## Hf$_4$Ta$_4$GaSi$_3$ (P2)
r2SCAN meta-GGA results
calculated energy gap: 0.00 eV

## Sc3Ru2Co (P4/mmm), (101) surface, 11.9 Å film
HSE06 hybrid DFT results
calculated energy gap: 0.00 eV

## ordered CdS$_{0.2}$Se$_{0.8}$ (I$\bar{4}$m2), (100) face, 6.4 Å thick
HSE06 hybrid DFT results
calculated energy gap: 2.33 eV

## Al$_4$InAs$_2$Sb$_3$ (Cm)
HSE06 hybrid DFT results
calculated energy gap: 1.62 eV